RPA@r²SCAN run on Cu5Ta in P-62m finished: formation energy from the elements = 0.11 eV/atom
GAM run on FeRh4Zr in F-43m finished: formation energy from the elements = -0.17 eV/atom